Calculations on the point defect C(i)⁰ in MoN (Pm-3m) (24-atom supercell, Mo-rich conditions) with r²SCAN yield a defect formation enthalpy ΔHf of 0.1 eV.